First-principles data

PET-OMAD-S (machine-learned potential) predicts that the (110) surface of YScN2 [P4/mmm] (9.4 Å film) has a surface energy per unit area of 1.1 J/m².

MACE-MPA-0 (machine-learned potential) predicts that a neutral germanium-on-tellurium antisite defect (site 3 of 3) in Ge4STe3 [Pm] (32-atom supercell, referenced to the pure elements) has a formation enthalpy of 1.1 eV.

Experiment gives Pb (fcc, Fm-3m) a mean surface energy of 0.56 J/m². MEAM (force field) predicts that a (0001) slab of hexagonal close-packed Pb (5.8 Å thick) has a surface energy per unit area of 0.3 J/m².

rSCAN gives a (0001) slab of Zr3Al [P6_3/mmc] (10.0 Å thick) a N(E) within ~0.2 eV of E_F of 1.420 states/eV per atom.

PBE predicts that Mg2STe [P-6m2] has an atomic volume of 22 Å3/atom.

PBEsol predicts that a neutral indium vacancy defect in zinc-blende InN (N-rich case, periodic cell with 32 atoms) has a formation enthalpy of 6.5 eV.

PBE gives a (100) slab of GaAl4P5 [Imm2] (3.9 Å thick) a surface energy per unit area of 0.7 J/m².

PBE gives the (110) surface of SiGeO4 [C2221] (15.0 Å film) a valence band maximum below the vacuum level of 8.3 eV.

PET-OMAD-S (machine-learned potential) gives HfNi2Si2 [I4/mmm] an atomic volume of 13 Å3/atom.

PBE gives a neutral oxygen vacancy defect (next to 1 W) in tetragonal WO3 [P4/nmm] (calculated in a cell of 32 atoms) (remark: doubtful) a net spin magnetic moment per cell of 0.444 μ_B and a maximum local spin moment of 0.063 μ_B.

RPBE gives a (010) slab of K2PtS2 [Immm] (13.7 Å thick) a valence band maximum below the vacuum level of 3.9 eV.

PBE gives a (100) slab of Ti3CN2 [P2_1/m] (5.2 Å thick) a ⟨d_NN⟩ of 1.935 Å, a film thickness (nucleus to nucleus) of 4.000 Å and a min. internuclear distance of 1.900 Å.